Computed values

We ran rev-vdW-DF2 on Hf(N(CH3)2)2(NH3) adsorbed on Hf/N-terminated HfN(100) (remark: the program warned about an electronic state) and found that its shortest Hf–N bond length between adsorbate and surface is 2.12 angstrom, its shortest bond from adsorbate Hf to surface Hf is 3.11 angstrom, its shortest N–Hf bond length between adsorbate and surface is 2.34 angstrom, its maximum Hf–N bond distance in the adsorbate is 2.39 angstrom and its maximum C–N bond distance in the adsorbate is 1.47 angstrom.